Calculated properties

| Formula | Symmetry | Case | Functional | Remark | Result | measured |
|---|---|---|---|---|---|---|
| monoclinic Ti$_{6}$CN$_{2}$O$_{3}$ | C2/m | (100) face, t$_{film}$ = 6.4 Å | PBEsol | - | electron work function 2.47 eV | - |
| tetragonal AuCu$_{8}$ | I4/mmm | - | PBEsol | - | minimum optical phonon frequency ω$_{min}$ at the Γ point (imaginary modes negative) 109.1 1/cm | - |
| monoclinic Mn$_{2}$Fe$_{3}$Ni$_{2}$ | C2/m | (100) face, t$_{film}$ = 9.9 Å | SCAN+rVV10 | not the ground state | theoretical E$_{g}$ 0.00 eV | - |
| Li4Al2Ga2Te5Se3 | P1 | - | PBEsol | - | hole effective mass m$_{h}$* harmonically averaged over directions 0.420 m₀; Li$_{2}$AlGaTe$_{4}$–Li$_{2}$AlGaSe$_{4}$ mixing energy (Pc endmembers as reference) 3.598 meV/atom | - |
| Cu2Ga2S3Te | C2 | As substituting for S (site 1 of 2), 1 in 12 | HSE06 | - | theoretical energy of the lowest unoccupied state relative to the highest occupied state 0.000 eV; maximum atom-resolved spin moment 0.221 μ_B | - |
| trigonal Mg$_{6}$PtAg$_{2}$ | P-3m1 | (10-11) face, t$_{film}$ = 3.7 Å | mBEEF | doubtful | density of electronic states g(E) within roughly 0.2 eV on either side of the Fermi level 0.485 states/eV per atom | - |
| Ni | Fm-3m | Sb substituting for Ni, 1 in 27 | PBEsol+DMFT | - | largest lasting magnetic moment of any d shell in the paramagnetic regime 0.332 μ_B; largest unscreened (instantaneous) d-shell local moment 1.047 μ_B | - |
| tetragonal MnGaGe | P4/nmm | - | SOGGA | - | density of electronic states g(E) within roughly 0.4 eV on either side of the Fermi level 0.579 states/eV per atom; spin polarization near E$_{F}$ -41.36 %; maximum atom-resolved spin moment 1.725 μ_B | ordered moment 1.66 μB (Cu2Sb type, for Mn, M(I) site) |